Simulation summary

In₄Ga₂Al₂Sb₃As₅ (Cm, monoclinic) was studied in vdW-DF-C09, where its energy of mixing from In2GaAlSb4 and In2GaAlAs4 in the R3m structure equals 14.12 meV/atom.